First-principles data

| Compound | Space group | Method | Result |
|---|---|---|---|
| orthorhombic LaIrGa2 | Cmcm | r2SCAN+SOC | density of states within about 0.2 eV of the Fermi level 0.606 states/eV per atom |
| FeNi2Pd2Cu3 | P4mm | PBEsol | density of states within about 0.2 eV of the Fermi level 0.479 states/eV per atom; spin polarisation near the Fermi level -17.44 %; largest spin moment on one atom 2.983 μB |